First-principles data

Calculations on orthorhombic CrCuSrS3 in Cmcm with DFT-r2SCAN yield an electron density of states mass of 2.0 m_e, an effective density of conduction states at 300 K of 7e+19 per cm³, a distance to the next conduction band of its spin of 0.33 eV, a distance to the conduction bottom of the other spin of 0.89 eV, a hole mass of 0.94 m_e and a hole density of states mass of 0.96 m_e.